{"compound": "indium gallium oxide (amorphous, 1 In per 2 Ga)", "system": "In atom (with a share of the trapped electrons; neighbours O at 2.13, 2.24, 2.25 and 2.31 Å; nearest metal Ga at 2.78 Å; 2.2 Å from the defect) at an O vacancy (charge 0; the missing O was bonded to 3 Ga; nearest metals Ga at 1.5 Å, In at 2.2 Å, Ga at 2.8 Å, Ga at 2.9 Å and Ga at 3.4 Å)", "method": "r²SCAN ΔSCF", "remark": "not checked against measurements; a learned potential made the glass", "core-level In 3d binding-energy shift (relative to its element's mean in the defect-free film) [eV]": -0.52}
{"compound": "hydroxylated rutile SnO2(110), with 4.7 terminal OH and 4.7 bridging OH per nm²", "system": "reaction O-GaCl2* + H2O → O-GaCl(OH)* + HCl (co-reactant's ligand exchange; following O-H* + GaCl3 → O-GaCl2* + HCl; the grafted Ga is bonded to one O and one OH of the surface), 1.29 nm² cell", "method": "transition-state theory on RPBE//r²SCAN+rVV10", "remark": "r2SCAN+rVV10 missed its lab check on barriers; sensitive to the slab's thickness", "log10 of the rate of crossing the barrier in s⁻¹ (from the gas at 1 Torr, per free site, 100 °C)": -5.6, "log10 of the rate of crossing the barrier in s⁻¹ (from the gas at 1 Torr, per free site, 200 °C)": -4.0, "log10 of the rate of crossing the barrier in s⁻¹ (from the gas at 1 Torr, per free site, 300 °C)": -2.9, "log10 of the rate of crossing the barrier in s⁻¹ (from the gas at 1 Torr, per free site, 400 °C)": -2.1, "log10 of the rate constant of crossing the barrier in s⁻¹ (from the adsorbed state, 100 °C)": 1.5, "log10 of the rate constant of crossing the barrier in s⁻¹ (from the adsorbed state, 200 °C)": 3.9}
{"compound": "indium zinc oxide (amorphous, 1 In per 2 Zn)", "system": "Zn atom (bonded to 4 O at 1.90 to 2.00 Å), defect-free, melt-quenched sample 6", "method": "LAK on r²SCAN geometries", "remark": "such values missed their lab check; a learned potential made the glass", "quadrupole coupling C_Q of ⁶⁷Zn [MHz]": 25.2}
{"compound": "amorphous phase of In-Ga-Zn-O with 3:1:1 cation stoichiometry", "system": "O atom (bonded to 2 In and 1 Zn; 3.57 Å from the defect) at an O vacancy holding two H (charge +2; as one H on metal and a hydroxyl; the missing O was bonded to 2 In and 1 Ga; nearest metals Ga at 1.7 Å, In at 2.3 Å, In at 2.9 Å, In at 3.3 Å and Zn at 3.4 Å)", "method": "r2SCAN meta-GGA", "remark": "not checked against measurements; a learned potential made the glass; includes a lasting rearrangement of the glass; without the cell's charged background, about 0.2 eV higher per unit of positive charge; with the core hole its sign may differ", "initial-state O 1s binding-energy shift (relative to its element's mean in the defect-free film) [eV]": 0.07, "initial-state O 1s binding-energy shift (relative to the same atom without the defect) [eV]": 0.21}
{"compound": "RuSi", "space_group": "#221", "system": "vacancy-mediated migration of molybdenum, substitutional on the Si site, paired with V_Si", "method": "PBEsol on r²SCAN geometries", "remark": "not checked against measurements", "solute-vacancy binding energy (positive if they attract) [eV]": 0.21}
{"compound": "pristine monoclinic HfO₂(001)", "system": "O atom (bonded to H and C, and to Hf of the surface; donating an H bond to O) of intact adsorbed hexafluoroacetylacetone (enol), adsorbed at a surface density of 0.95 × 10¹⁴ per cm²", "method": "PBEsol ΔSCF on r²SCAN+rVV10 geometries", "remark": "its lab check passed, but had no case like this; the surface is metastable, as it has a lower form; at best metastable, as a reacted form is lower; a bond of the surface opens", "core-level O 1s binding energy (from the vacuum level of the adsorbate-free surface, calibrated to one measured line) [eV]": 538.45, "core-level O 1s binding-energy shift (relative to the substrate's own line) [eV]": 2.26}
{"compound": "gaseous AlMeI2", "system": "name: diiodo(methyl)aluminium", "method": "G0W0@ωB97X-D3(BJ)//ωB97X-D3(BJ)", "remark": "not checked against measurements", "binding energy of occupied level 2 (counted from the highest, with levels of like energy grouped) [eV]": 10.0, "binding energy of occupied level 3 (counted from the highest, with levels of like energy grouped) [eV]": 10.1, "binding energy of occupied level 4 (counted from the highest, with levels of like energy grouped) [eV]": 10.5, "binding energy of occupied level 5 (counted from the highest, with levels of like energy grouped) [eV]": 11.3, "binding energy of occupied level 6 (counted from the highest, with levels of like energy grouped) [eV]": 11.4, "binding energy of occupied level 7 (counted from the highest, with levels of like energy grouped) [eV]": 13.9}
{"compound": "gas-phase ligand exchange Ti(N(CH3)2)3Cp + Si2H6 → TiH(N(CH3)2)2Cp + CH3N(CH3)SiH2SiH3", "method": "ωB97M-V//ωB97X-D3(BJ)", "remark": "not checked against measurements", "activation enthalpy at 298 K (from separated reactants, singlet path) [kJ/mol]": 48.5}
{"compound": "BH₃ adsorbed on O-precovered Ru(0001) with 11.8 O atoms per nm²", "system": "surface cell area 1.02 nm²", "method": "r²SCAN+rVV10//rev-vdW-DF2", "remark": "the same calculation in rev-vdW-DF2 missed its lab check on clean surfaces", "adsorption energy (negative if bound) [eV]": -1.77, "change in adsorption energy from the clean surface (positive if weaker) [eV]": 1.57}
{"compound": "wurtzite CdSe", "space_group": "#186", "system": "point defect Sc_Cd", "method": "DD-RSH-CAM", "remark": "a further charge may be stable; this method missed its lab check", "highest stable charge [e]": 1, "lowest stable charge [e]": 0.00}
{"compound": "amorphous phase of In-Ga-Zn-O with 5:1:6 cation stoichiometry", "system": "O atom (bonded to 1 In and 2 Zn; to 2 In and 2 Zn without the defect; 3.64 Å from the defect) at an O vacancy holding two H (charge +2; as one H on metal and a hydroxyl; the missing O was bonded to 1 In and 2 Zn; nearest metals Zn at 1.9 Å, Zn at 2.0 Å, In at 2.2 Å, Zn at 2.7 Å and Zn at 3.1 Å)", "method": "LAK on r²SCAN geometries", "remark": "such values missed their lab check; a learned potential made the glass", "quadrupole coupling C_Q of ¹⁷O [MHz]": 5.62}
{"compound": "Si dangling bond (backed by two O and one Si) with added CH3 near the interface of SiO2 on Si(110)", "system": "1.4 Å into the a-SiO₂ from interface 1", "method": "HISS", "remark": "one site in one model; the site was built around H, so may be tight; a lower structure may be missing; not checked against measurements", "binding energy (positive if bound) relative to a free CH3 radical (charge 0 before and after) [eV]": 3.27, "binding energy (positive if bound) relative to a free CH3 radical (Fermi level at the VBM of Si) [eV]": 2.50, "binding energy (positive if bound) relative to a free CH3 radical (Fermi level at mid-gap of Si) [eV]": 3.20, "binding energy (positive if bound) relative to a free CH3 radical (Fermi level at the CBM of Si) [eV]": 3.27}
{"compound": "aqueous conversion of [Co(NO3)(OH)(H2O)4]⁺ (octahedral, singlet, ligand bound by 1 O) to [Co(NO3)(OH)(H2O)3]⁺ (octahedral, quintet, ligand bound by 2 O)", "system": "balanced by liquid water; ligand, in any protonation state: nitrate", "method": "r²SCAN-D4/SMD//B3LYP-D4 with no outer waters", "remark": "not checked against measurements; a closed shell was kept, though an open one is lower", "standard Gibbs energy change at 25 °C [kJ/mol]": -5.0}
{"compound": "H interstitial in an amorphous Sn-Zn mixed oxide (Sn:Zn = 1:1 by moles of metal)", "system": "site-averaged value", "method": "HSE06 + transition-state theory with r²SCAN prefactors", "remark": "a learned potential made the glass; not checked against measurements", "log10 of the lowest-barrier hop's rate per second (charge +1, the proton moves to another O, at 100 °C)": 5.0, "log10 of the lowest-barrier hop's rate per second (charge +1, the proton moves to another O, at 250 °C)": 7.3, "log10 of the lowest-barrier hop's rate per second (charge +1, the proton moves to another O, at 400 °C)": 8.6}
{"compound": "Ca-doped antipolar o-ZrO₂ (Pbca), Ca on 3.12% of cation sites, 1.56% compensating and 3.12% uncompensated V_O as fractions of O sites", "system": "unstressed, disorder represented by a single Zr₃₁CaO₆₁ quasirandom cell", "method": "r2SCAN meta-GGA", "remark": "not checked against measurements", "shortest edge of the pseudocubic cell [Å]": 5.049, "middle edge of the pseudocubic cell [Å]": 5.100, "longest edge of the pseudocubic cell [Å]": 5.269}
{"compound": "4H-SiC", "system": "vanadium on the silicon site next to sulfur on the carbon site, 4H polytype, charge 0, Cs but nearly C3v symmetry, atom: the defect's S, with 3 Si and 1 V as neighbours", "method": "r2SCAN meta-GGA", "on-site force constant (stiffest axis, with all other atoms held) [eV/Å²]": 19.6, "on-site force constant (middle axis, with all other atoms held) [eV/Å²]": 19.3, "on-site force constant (softest axis, with all other atoms held) [eV/Å²]": 18.2}
{"compound": "N₂H₄* → 2 NH₂* on F-precovered Mo(321) (10.8 F/nm²)", "system": "surface cell area 1.11 nm²", "method": "harmonic transition-state theory on RPBE//rev-vdW-DF2", "remark": "any barrier to entering the layer is left out", "log10 of the reaction probability per collision from the gas (300 °C, if the layer doesn't block it)": -7.6}
{"compound": "indium zinc oxide (amorphous, 1 In per 1 Zn)", "system": "In atom (bonded to 6 O; 2.79 Å from the defect) at interstitial H (charge -1; as a hydroxyl; nearest metals Zn at 2.5 Å, Zn at 2.7 Å, In at 2.8 Å, In at 2.8 Å and In at 3.0 Å)", "method": "r2SCAN meta-GGA", "remark": "such values missed their lab check, which had only other elements; a learned potential made the glass; it may ionize in a larger cell; metals trap two of the electrons, and in HSE06 such forms are almost never as stable as charge +1", "quadrupole coupling C_Q of ¹¹⁵In [MHz]": 171, "field-gradient asymmetry η": 0.19}
{"compound": "C", "space_group": "#227", "system": "point defect Na_C, charge state +1, 2 unpaired electrons", "method": "PBEsol (partly with r²SCAN force constants) + T-matrix", "remark": "not checked against measurements; leaves out scattering by the defect's spin or reorientation; rough, as its spin state depends on the k-points; sensitive to a small gap between the defect's levels", "lowest resonant phonon-scattering frequency (sharp or broad, from the scattering phase shifts) [THz]": 5.3}
{"compound": "gas-phase dissociation La(vinyl)3⁺ (rearranged) → La(vinyl)2⁺ + C2H3", "method": "ωB97M-V//ωB97X-D3(BJ)", "remark": "not checked against measurements", "dissociation energy at 0 K [eV]": 3.48}
{"compound": "B adatom on bare TiN(111), Ti-terminated", "method": "RPBE", "remark": "not checked against measurements; the program warned about an electronic state; the slab's magnetism may be an artefact", "adsorption energy from the free atom (negative if bound) [eV]": -5.235}
{"compound": "gallium zinc oxide (amorphous, 2 Ga per 1 Zn)", "system": "Ga atom (neighbours O at 1.86, 1.86 and 1.92 Å; nearest metal Zn at 2.69 Å; 3.05 Å from the defect) with the most spin in its sphere at an O vacancy holding one H (charge 0; as H on metal; the missing O was bonded to 3 Ga; nearest metals Ga at 2.2 Å, Ga at 2.3 Å, Ga at 2.4 Å, Ga at 2.7 Å and Zn at 3.0 Å)", "method": "r2SCAN meta-GGA", "remark": "not checked against measurements; a learned potential made the glass; this method's Ga and In couplings were 30 to 70% too small in two measured radicals; the isotropic part lacks core polarization; this form is never the stable one in HSE06", "isotropic ⁶⁹Ga hyperfine coupling [MHz]": 2915, "principal ⁶⁹Ga hyperfine value (smallest in size) [MHz]": 2845, "principal ⁶⁹Ga hyperfine value (middle in size) [MHz]": 2846, "principal ⁶⁹Ga hyperfine value (largest in size) [MHz]": 3055}
{"compound": "monoclinic P21/c HfO₂ co-doped with Mg (6.25%) and W (6.25%) on the cation sublattice", "system": "unstressed, disorder represented by a single Hf₂₈Mg₂W₂O₆₄ quasirandom cell", "method": "r2SCAN meta-GGA", "remark": "not checked against measurements", "mean optical permittivity": 4.64}
{"compound": "Al₃Hf", "space_group": "#139", "system": "isolated [001] wire in vacuum, 0.94 nm in diameter,, D0_22, 36-atom repeat unit (Al₂₇Hf₉), T = 300 K, axial transport", "method": "PBEsol + non-self-consistent spin-orbit coupling on rescaled r²SCAN geometries", "remark": "not checked against measurements; partly reconstructed from the ideal cut; a lower structure may have been missed", "ballistic conductance [G₀]": 2.05, "ballistic conductance per cross-sectional area [×10¹⁵ S/m²]": 0.230, "ratio to the bulk's ballistic conductance per area": 0.489, "ratio to the bulk's conductivity (at the same constant relaxation time)": 0.136}
{"compound": "α-cristobalite SiO2(101) with 4.9 F per nm²", "system": "N atom (bonded to 2 H and N, and to Si of the surface) of intact adsorbed N2H4, coverage 0.61 per nm²", "method": "PBEsol ΔSCF on r²SCAN+rVV10 geometries", "remark": "not checked against measurements", "core-level N 1s binding-energy shift (relative to N bonded to 2 H and N in gaseous N2H4) [eV]": 1.98}
{"compound": "diamond cubic Si", "space_group": "Fd-3m", "system": "Tc on Si's site, net spin 1 μB at charge 0 and 0 μB at charge -1", "method": "r2SCAN meta-GGA", "remark": "such values missed their lab check", "emission width at 0 K (electron capture at charge 0) [eV]": 0.11, "emission width at 0 K (hole capture at charge -1) [eV]": 0.10}
{"compound": "zinc-blende GaAs", "space_group": "#216", "system": "V_Ga–Si_Ga pair, most stable configuration of each charge state", "method": "r2SCAN meta-GGA", "remark": "the spin is unsure", "transition level above valence band (0/-1) [eV]": 0.16, "pressure coefficient of the transition level's height above the valence band (0/-1) [meV/GPa]": -7, "pressure coefficient of the transition level's depth below the conduction band (0/-1) [meV/GPa]": 118}
{"compound": "wurtzite AlN", "space_group": "P63mc", "system": "Zr on Al's site next to interstitial N, charge -1, spin 1/2, about C1 symmetry, nucleus: Al with 5 N at 1.89 to 1.97 Å, 1.89 Å from the atom with the most spin", "method": "PBEsol on HSE06 geometries", "remark": "this charge is never the stable one; the isotropic part lacks core polarization", "isotropic ²⁷Al hyperfine coupling a [MHz]": -20.1, "axial ²⁷Al hyperfine coupling b (A∥ = a + 2b) [MHz]": 2.05}
{"compound": "product complex (PC) for the ligand exchange Sn(C₂H₅)Cl₃(g) + Zn(C₂H₅)₂(g) → Sn(C₂H₅)₂Cl₂(g) + Zn(C₂H₅)Cl(g)", "system": "in the singlet electronic state", "method": "r²SCAN-D4//ωB97X-D3(BJ)", "remark": "not checked against measurements", "enthalpy at 298 K relative to the separated reactants [kJ/mol]": -130.8}
{"compound": "indium zinc oxide (amorphous, 5 In per 1 Zn)", "system": "In atom (with a share of the trapped electrons; neighbours O at 2.09, 2.12, 2.18 and 2.25 Å; nearest metal In at 2.94 Å; 1.93 Å from the defect) at an O vacancy with one H 2.8 Å away (charge -1; as H on metal; the missing O was bonded to 3 In; the metals nearest to the vacant site are In at 1.5 Å, In at 1.9 Å, In at 2.3 Å, In at 2.8 Å and In at 3.4 Å)", "method": "r²SCAN ΔSCF", "remark": "not checked against measurements; a learned potential made the glass; metals trap two of the electrons, and in HSE06 such forms are almost never as stable as charge +1; without the cell's charged background, about 0.2 eV higher per unit of positive charge", "core-level In 3d binding-energy shift (relative to its element's mean in the defect-free film) [eV]": -0.22}
{"compound": "wet-etch reaction in which aqueous OH⁻ breaks the Si-Si bond of silicon modeled as a SiF₃-SiH(SiH₃)₂ cluster", "system": "1 M etchant, 3 more waters treated explicitly, associative channel", "method": "r²SCAN-D4/SMD//B3LYP-D4", "remark": "this method missed its lab check; no saddle was found, so a constrained structure stands in for it", "Gibbs energy of the first transition state relative to the separated reactants (Si-O forms and H transfer, 25 °C) [kJ/mol]": 30.4}
{"compound": "the gas-phase protolysis Mo(NH2)2F4 + NH3 → Mo(NH2)3F3 + HF", "method": "ωB97M-V//ωB97X-D3(BJ)", "remark": "this method missed its lab check on transition metals' reaction enthalpies", "reaction enthalpy at 298 K [kJ/mol]": 33.8, "Gibbs energy of reaction at 100 °C and 1 bar [kJ/mol]": 40.3, "Gibbs energy of reaction at 200 °C and 1 bar [kJ/mol]": 41.4, "Gibbs energy of reaction at 300 °C and 1 bar [kJ/mol]": 42.4, "Gibbs energy of reaction at 400 °C and 1 bar [kJ/mol]": 43.1}